We ran LAK on ordered HgTe$_{0.5}$S$_{0.5}$ [R-3m, no. 166] and found that its DOS at the Fermi level is 0.465 states/eV per atom.

We ran rev-vdW-DF2 on HfZrN [Cmmm, no. 65] (at 16 GPa) and found that its DOS at the Fermi level is 0.482 states/eV per atom.

When θ-TaN [P-6m2] (+2.4% biaxial strain in the (0001) plane, other dimensions held) is calculated with DFT-PBE, the DOS at the Fermi level is 0.037 states/eV per atom, the strain energy per atom is 31.53 meV/atom and the mean in-plane stress σ$_∥$ (positive = tensile) is 18.05 GPa.

When TiN [P63/mmc] is calculated with DFT-PBE, the DOS at the Fermi level is 0.580 states/eV per atom.

When AgAl [Pmmn, no. 59] (+2.4% biaxial strain in the (010) plane) is calculated with DFT-PBEsol, the DOS at the Fermi level is 0.245 states/eV per atom.

When NiAs-type AlAs (at 4 GPa) is calculated with DFT-PBEsol, the DOS at the Fermi level is 0.186 states/eV per atom.

When CaCuO2 [P4/mmm] is calculated with WC, the DOS at the Fermi level is 0.174 states/eV per atom and the mean Fermi velocity ⟨v$_F$⟩ is 6.810 10⁵ m/s.

When Mn$_2$FeCo [P4/mmm, no. 123] (+2% uniaxial strain along [001], other dimensions held) is calculated with SCAN, the DOS at the Fermi level is 0.460 states/eV per atom, the mean Fermi velocity ⟨v$_F$⟩ is 3.599 10⁵ m/s, the spin polarisation of the electronic states near the Fermi level is 68.29 % and the highest spin moment of any atom is 3.036 μB.